Crystal  System  Method  Remark  max. recoil KE of any Si slab atom [eV]  max. recoil KE of any N slab atom [eV]  max. recoil KE of any H slab atom [eV]
NH2/NH-terminated amorphous Si3N4 after structural rearrangement  one impact of a neutral 25 eV Ar atom, incident along the normal, aimed at a point 0.1 Å from the middle of the widest gap between the top atoms, on a line that passes 1.87 Å from H 2.1 Å below the top and 0.54 Å from N 3.1 Å below the top, slab at 0 K  r²SCAN molecular dynamics  the total energy wasn't well conserved; one trajectory, not a mean; a learned potential made the glass  1.03  8.56  1.45